Simulation summary

HISS+SOC gives tetragonal Au5AgSi (space group No. 123) a theoretical band-gap energy of 0.00 eV.
DFT (LDA) predicts that SrPtSO6 (space group P312) has a hole effective mass (harmonic mean over directions) of 3.942 m_0.